a-SiO2 (4.1 OH/nm²), band of the O-H stretch of hydrogen-bonded OH bonded to Si (the lower in wavenumber of 2 such; one mode per cell) at the reacting site after the step O-H* + O-Ru(C5H5)* → (O)2Ru* + CpH (earlier: RuCp2 binds at O-H and loses Cp as CpH), 1.5 nm² cell
functional: PBEsol
remark: not checked against measurements; one small patch, and a learned potential made the glass; the product may have lower forms
out-of-plane IR intensity per cell: 0.9 km/mol